According to r²SCAN ΔSCF on r²SCAN+rVV10 geometries, a C atom (in C3H7AlO; bonded to H, O and 2 C) of the adsorbed product of the step O-H* + O-AlMe(OiPr)* → (O)2Al(OiPr)* + CH4 (earlier: AlMe2(OiPr) monomer binds at O-H and loses Me as CH4) on hydroxyl-covered monoclinic HfO₂(1̄11) with OH densities of 2.3 nm⁻² (terminal) and 2.3 nm⁻² (bridging) (surface coverage 0.76 nm⁻²) (remark: its lab check passed, but had no case like this; the product may have lower forms) has a core-level C 1s binding energy (from the vacuum level of the adsorbate-free surface, calibrated to one measured line) of 291.47 eV.